Simulation summary

Crystal & Space group & Case & Functional & Result \\
\hline
Ti3Au2ZnGa6 & P4/mmm & (113) surface, slab: large & RPBE & adsorption energy of H by RPBE -0.06 eV \\
Pd2Ta5N4 & P63/mmc & (0001) surface, slab: large & RPBE & adsorption energy of H by RPBE -0.07 eV; adsorption energy of OH by RPBE 0.27 eV; adsorption energy of H less that of OH by RPBE -0.34 eV \\